Calculated properties

[PBEsol] Si2CGe (space group Pm): formation energy = 0.7 eV atom⁻¹